Computed values

* Zr5Ga3 [P63/mcm], aluminum substitutional on gallium (AlGa), 8.33% Al substitution: r2SCAN lattice constant a 8.108 Å, lattice constant c 5.747 Å, mean distance from the doped site to its 11 nearest neighbours 3.003 Å, change in volume per atom 0.257 %
* CaAuGa [Imm2]: r2SCAN lattice constant a 4.520 Å, lattice constant b 7.379 Å, lattice constant c 7.696 Å, density 7.937 g/cm³, mean distance to the nearest neighbour 2.782 Å, shortest distance between two atoms 2.625 Å
* CdHg4Zn2Te7 [Imm2], bismuth substitutional on tellurium (BiTe) (site 3 of 7), 1 out of 14: r2SCAN lattice constant a 4.501 Å, lattice constant b 4.510 Å, lattice constant c 46.14 Å, mean distance from the doped site to its 4 nearest neighbours 2.848 Å, change in volume per atom 0.270 %
* Cs2MgCrH6 [P-3m1]: HSE06 lattice constant a 6.372 Å, lattice constant c 5.028 Å, density 3.270 g/cm³, mean distance to the nearest neighbour 2.094 Å, mean distance from Cs to its 18 nearest neighbours 3.497 Å
* Mg2TiPd9 [P4/mmm]: r2SCAN lattice constant a 3.916 Å, lattice constant c 11.78 Å
* La3Co2Ge4 [C2/m], silicon substitutional on germanium (SiGe) (3-fold site), 1 out of 12: r2SCAN lattice constant a 11.58 Å, lattice constant b 4.184 Å, lattice constant c 8.256 Å, mean distance from the doped site to its 3 nearest neighbours 2.262 Å, change in volume per atom -0.441 %
* Al2PAs [P-4m2], Si substituting for As, 1 in 8: r2SCAN lattice constant a 3.923 Å, lattice constant c 11.27 Å, mean distance from the doped site to its 4 nearest neighbours 2.448 Å, change in volume per atom 0.186 %
* TaRh, (001) film, about 11 Å thick ({0001} on the underlying hexagonal axes): PBEsol lattice constant a 2.825 Å, lattice constant b 4.816 Å, mean distance to the nearest neighbour 2.657 Å, height between the outermost atoms 9.055 Å
* ZrTi4Pt3Si8 [Pm], cobalt substitutional on platinum (CoPt) (site 2 of 3), 1 out of 6: r2SCAN lattice constant a 6.987 Å, lattice constant b 3.672 Å, lattice constant c 9.494 Å, mean distance from the doped site to its 7 nearest neighbours 2.406 Å, change in volume per atom -1.936 %
* HfTaFe4 [P-3m1]: r2SCAN lattice constant a 4.914 Å, lattice constant c 8.036 Å
* CaGeO3 perovskite [Pnma], Br substituting for O (5-fold site), 1 in 24: r2SCAN lattice constant a 5.457 Å, lattice constant b 7.488 Å, lattice constant c 5.415 Å, mean distance from the doped site to its 2 nearest neighbours 2.346 Å, change in volume per atom 6.719 %
* NaPSe3 [P-1]: PBEsol lattice constant a 6.626 Å, lattice constant b 6.712 Å, lattice constant c 7.208 Å